DFT results

Task: estimate the r²SCAN+rVV10 result for the reaction Ga(CH3)3(g) → Ga(CH3)2* + CH3* (dissociative adsorption; Ga(CH3)2 goes to the P atom and CH3 to the Ga atom) at two bonded surface atoms (bare Ga and bare P) on clean In₀.₅Ga₀.₅P (110) facet (cell cross-section 1.36 nm² parallel to the surface) (remark: one random arrangement of the alloy).
Answer: length of the new Ga-P bond in the product 2.31 Å and length of the new C-Ga bond in the product 1.97 Å